First-principles data

Crystal; Symmetry; System; Method; Remark; ΔE_sub [eV]
GeBiTe3; P-31m; Sn substituting for Bi, 1 in 6; r²SCAN+D3(BJ); -; 0.18
Cd2ZnS3; P63mc, hexagonal; Hg substitutional on Zn, 1/6 substitution; DFT (r2SCAN); -; 1.30
CoGa4Al; I4/mcm, tetragonal; Zn substitutional on Al, 1/4 substitution; DFT-PBEsol; -; 0.41
WMoSe2Te2; P-3m1, trigonal; vanadium substitutional on W, 1/6 substitution; hybrid DFT (HSE06); doubtful: it includes the strain energy of another functional's geometry; -0.39
scheelite-type barium molybdate(VI); I41/a, tetragonal; Pb substitutional on Mo, 1/4 substitution; r²SCAN+rVV10; doubtful: it includes the strain energy of another functional's geometry; 10.09
LiNbO3-type zinc metagermanate; -; Sn substitutional on Ge, 1/8 substitution; r²SCAN+D3(BJ)-ATM; -; 0.02
MgIrZn2; I4/mmm, tetragonal; Ru substitutional on Ir, 1/9 substitution; hybrid DFT (HSE06); -; 0.89
Ba3NiO4; R-3c, rhombohedral; Se substitutional on Ni, 1/4 substitution; DFT-PBEsol; -; 0.49